Si(111) with one H on each top Si atom, etch step F2(g) → F (on a further Si) + F (on the site's own Si), with the surface's Si-Si (the named bond) and Si-Si parted (the first reaction of F2 near the Si-Si back bond of (*Si)2SiF2; once the site has reacted with 1 HF), 1.15 nm² slab cell by RPBE//r²SCAN+rVV10 (remark: not checked against measurements) -> adsorption energy before reaction (negative if bound) 0.09 eV, reaction energy from the separated reactants to the product -5.29 eV
amorphous SiO₂ with 4.1 OH/nm², reaction O-H* + Si(nPr)(OMe)3 → O-Si(nPr)(OMe)2* + MeOH (first ligand exchange), in-plane supercell area 1.45 nm² by HSE06-D3(BJ)//r²SCAN+rVV10 (remark: not checked against measurements; one patch of a glass that a learned potential made) -> adsorption energy before reaction (negative if bound) -1.55 eV, reaction energy with both reactants and products at infinite separation -1.03 eV, energy of the adsorbed products relative to the separated reactants, before desorption -1.54 eV, desorption energy of the gaseous product 0.50 eV
otherwise H-saturated Si(110), reaction Si2H6(g) → SiH3* + SiH3* (dissociative adsorption; SiH3 goes to the Ge atom and SiH3 to the Si atom) at two bonded surface atoms (bare Si and bare Ge), in-plane supercell area 1.25 nm² by HSE06-D3(BJ)//r²SCAN+rVV10 with a ωB97M-V cluster correction (remark: not checked against measurements) -> adsorption energy before reaction (negative if bound) -0.54 eV, reaction energy relative to the separated reactants -2.42 eV